Simulation summary

compound  symmetry  system  theory  remark  result
Na2CuNbS4  I-42m  -  mBJ  -  hole mass (harmonic mean over directions) 2.357 m_e
TaPt  Cmcm  +1.5% biaxial strain in the (010) plane  HSE06 hybrid DFT  -  density of states within about 0.2 eV of the Fermi level 0.483 states/eV per atom; mean Fermi velocity 4.291 10⁵ m/s; energy relative to the unstrained cell 10.02 meV/atom; mean in-plane stress, positive in tension 6.567 GPa
orthorhombic magnesium germanium nitride  -  -  GGA-PBEsol  -  volume 11.8 Å³/atom
GeSi2  Imma  -0.5% uniaxial strain along [010]  r2SCAN meta-GGA  -  lattice constant a 3.898 Å; lattice constant b 11.63 Å; lattice constant c 5.518 Å; density 3.420 g/cm³; mean distance to the nearest neighbour 2.365 Å; shortest distance from Ge to its first shell of neighbours 2.397 Å
WMo2O8  P-3m1  -  GGA-PBEsol  -  density of states within about 0.4 eV of the Fermi level 0.270 states/eV per atom
PtAgZn6  P-6m2  -  r2SCAN meta-GGA  -  energy of formation -0.20 eV/atom
Sn2WMoSe8  P3m1  on the lattice of Sn2WMoS8  rVV10  without LO-TO splitting  top optical phonon 321 cm-1
Hf2Zr4Ga3N3  P1  -  r2SCAN meta-GGA  -  density 8.466 g/cm³; mean distance to the nearest neighbour 2.401 Å; lattice constant a 5.595 Å; lattice constant b 5.597 Å; lattice constant c 7.281 Å; mean distance from Hf to its 3 nearest neighbours 2.230 Å
VTi2W3  P4/mmm  -  MACE-MPA-0 (machine-learned potential)  -  energy of formation 0.03 eV/atom
VCrNi8  P4/m  -  optB88-vdW  -  volume 11.0 Å³/atom
Mg2ZnN2  I4/mmm  -3.6% biaxial strain in the (100) plane  HSE06 hybrid DFT  -  theoretical smallest direct gap 1.083 eV
W3B2  P4/mbm  -  GGA-PBEsol  -  bulk modulus 350 GPa